[r2SCAN] chalcopyrite CuInS₂ (I4̄2d, no. 122), (1 1 0) facet, 7.8 Å thick layer: mean nearest-neighbor separation = 2.297 Å, separation of the film's two opposite outermost atomic planes = 6.268 Å, shortest nearest-neighbor distance = 2.201 Å
[r2SCAN] cubic K2PtBr6 (Fm-3m), (111) surface, 17.3 Å film: mean nearest-neighbor separation = 2.723 Å, separation of the film's two opposite outermost atomic planes = 14.84 Å, shortest nearest-neighbor distance = 2.483 Å
[r²SCAN+D3(BJ)] O1-CoO2 (P-3m1), sheet, 1 layer: mean nearest-neighbor separation = 1.857 Å, out-of-plane distance between the outermost atoms = 1.873 Å, length of lattice vector a = 2.777 Å
[PBEsol] rock-salt ZrN, (1 1 0) facet, 9.7 Å thick layer: mean nearest-neighbor separation = 2.200 Å, separation of the film's two opposite outermost atomic planes = 7.881 Å, shortest nearest-neighbor distance = 2.157 Å
[PBE] MnNiP (Pnma), (010) surface, 6.9 Å film: mean nearest-neighbor separation = 2.262 Å, separation of the film's two opposite outermost atomic planes = 5.425 Å, shortest nearest-neighbor distance = 2.186 Å
[r2SCAN] MnP-type PdGe, (0 1 0) facet, 5.3 Å thick layer: mean nearest-neighbor separation = 2.467 Å, separation of the film's two opposite outermost atomic planes = 3.383 Å, shortest nearest-neighbor distance = 2.465 Å
[PBEsol] LuN (Fm-3m), (001) surface, 11.7 Å film: mean nearest-neighbor separation = 2.286 Å, separation of the film's two opposite outermost atomic planes = 9.278 Å, shortest nearest-neighbor distance = 2.266 Å
[PBEsol] AgRhO₂ (P6₃/mmc, no. 194), (101̄0) facet, 5.3 Å thick layer: mean nearest-neighbor separation = 2.013 Å, separation of the film's two opposite outermost atomic planes = 4.271 Å, shortest nearest-neighbor distance = 1.969 Å
[PBE] Fe₂CoNi (Pmmm, no. 47), (1 1 0) facet, 4.1 Å thick layer: mean nearest-neighbor separation = 2.358 Å, separation of the film's two opposite outermost atomic planes = 2.198 Å, shortest nearest-neighbor distance = 2.343 Å
[PBE] rutile TiO2 (P42/mnm), (101) surface, 10.0 Å film: mean nearest-neighbor separation = 1.842 Å, separation of the film's two opposite outermost atomic planes = 8.972 Å, shortest nearest-neighbor distance = 1.815 Å
[PBE] Fe₃Co₂, slab model of the (0001) surface, ~8 Å thick ({111} of the parent cubic lattice), outermost Co replaced by Ni: mean nearest-neighbor separation = 2.383 Å, out-of-plane distance between the outermost atoms = 7.054 Å, substituent–host NN distance in the slab = 2.305 Å
[PBEsol] NaCl-type LaS, (0 0 1) facet, 14.5 Å thick layer: mean nearest-neighbor separation = 2.852 Å, separation of the film's two opposite outermost atomic planes = 11.84 Å, shortest nearest-neighbor distance = 2.778 Å
[PBE+D3(BJ)] ordered Cd₀.₅Zn₀.₅Cl₂ (P2/m, no. 10), ultrathin sheet, 1L nanosheet: mean nearest-neighbor separation = 2.515 Å, out-of-plane distance between the outermost atoms = 2.885 Å, length of lattice vector a = 3.691 Å, b = 6.450 Å
[PBEsol] TaSiC₂ (P6₃mc, no. 186), (101̄0) facet, 11.1 Å thick layer: mean nearest-neighbor separation = 1.922 Å, separation of the film's two opposite outermost atomic planes = 10.12 Å, shortest nearest-neighbor distance = 1.824 Å
[PBE] TiSiO₄ (I4₁md, no. 109), (1 1 0) facet, 6.6 Å thick layer: mean nearest-neighbor separation = 1.770 Å, separation of the film's two opposite outermost atomic planes = 6.225 Å, shortest nearest-neighbor distance = 1.713 Å
[LDA] LiAlPI (R3m, no. 160), (112̄0) facet, 4.2 Å thick layer (remark: doubtful: the cells may differ in a second way, such as a distortion that only some of them made, so their differences needn't come from the stated change): mean nearest-neighbor separation = 2.381 Å, separation of the film's two opposite outermost atomic planes = 4.587 Å, shortest nearest-neighbor distance = 2.237 Å